DFT results

Formula  Symmetry  Functional  Imaginary part of the interband dielectric function at 3 eV  Imaginary part of the interband dielectric function at 5 eV
InMg  C2/m  DFT-r2SCAN  5.6  0.97